Simulation summary

Task: estimate the r2SCAN on HSE06 geometries result for a B<sub>Si</sub>-B<sub>Si</sub> pair in 4H-silicon carbide (4H polytype, charge -1, spin 1/2, on the hexagonal site of Si and the hexagonal site of Si, about C1 symmetry, nucleus: C with 4 Si at 1.88 to 1.89 Å, 2.96 Å from the atom with the most spin).
Answer: site spin magnetisation (Voronoi-cell integration) 0.037 electrons

Q: What does PBEsol on HSE06 geometries give for a Se<sub>Si</sub>-V<sub>Si</sub> pair in silicon (Si) (charge +1, spin 1/2, about Cs symmetry, nucleus: Si with 3 Si at 2.36 to 2.48 Å, 3.68 Å from the atom with the most spin, mean of 2 alike)?
A: The site spin magnetisation (Voronoi-cell integration) is 0.035 electrons.

Q: What does DD-PBE0 on HSE06 geometries give for the point defect Li<sub>i</sub> in alpha-quartz silica (charge 0, spin 1/2, about C1 symmetry, nucleus: Si with 4 O at 1.65 to 1.76 Å, with the most spin) (remark: this charge is never the stable one; its structure isn't quite that of the measured centre)?
A: The site spin magnetisation (Voronoi-cell integration) is 0.532 electrons.

Q: What does r2SCAN on HSE06 geometries give for a N<sub>O</sub>-Si<sub>Hf</sub> pair in m-hafnium oxide (charge 0, spin 1/2, on the O site with 4 Hf at a mean 2.20 Å, about C1 symmetry, nucleus: Hf with 6 O at 2.03 to 2.23 Å and 1 N at 2.44 Å, 2.44 Å from the atom with the most spin) (remark: this charge is never the stable one)?
A: The site spin magnetisation (Voronoi-cell integration) is 0.004 electrons.

Q: What does HSE06 give for a Mg<sub>Si</sub>-O<sub>N</sub> pair in β-silicon nitride (charge 0, spin 1/2, on the N site with 3 Si at a mean 1.74 Å, about C1 symmetry, nucleus: Si with 4 N at 1.72 to 1.74 Å, 1.74 Å from the atom with the most spin, the lower in isotropic coupling's size of 2 such)?
A: The site spin magnetisation (Voronoi-cell integration) is 0.005 electrons, the s-orbital spin population in the atom's PAW sphere is -0.003 electrons, the local p-channel spin population (PAW-sphere projection) is -0.007 electrons and the d contribution to the site's PAW-sphere spin magnetisation is 0.008 electrons.